YAgCuIn in F4̄3m by HSE06 hybrid DFT (remark: doubtful: it includes the strain energy of another functional's geometry) => formation energy -0.41 eV per atom
V₄C₂As₃P in Pm by rVV10 => formation energy -0.33 eV per atom